DFT-PBEsol gives LiAuCu (Imma, No. 74) an electronic density of states near the Fermi level (within about 0.2 eV) of 0.280 states/eV per atom. DFT-r2SCAN gives ordered Mg0.5Zn0.5O (Cm, No. 8) (pressurized to 4 GPa) an atomic volume of 11 Å³/atom. PBE+D3(BJ) gives WNb3S7Se (P3m1) (-0.5% biaxial strain in the (0001) plane) an energy difference ΔE with respect to the unstrained lattice of 0.898 meV/atom and an average in-plane stress (tensile positive) of -1.252 GPa. PBE+D3(BJ) gives ordered FeS0.25Te0.75 (I4mm, No. 107) a ΔH_f of -0.2 eV/atom.